{"formula": "the gas-phase dissociative ionization e⁻ + Ir(O)H → IrH + O⁺ + 2 e⁻", "xc": "B2GP-PLYP-D3(BJ)//ωB97X-D3(BJ)", "remark": "not checked against measurements", "thermochemical threshold energy at 0 K [eV]": 18.50}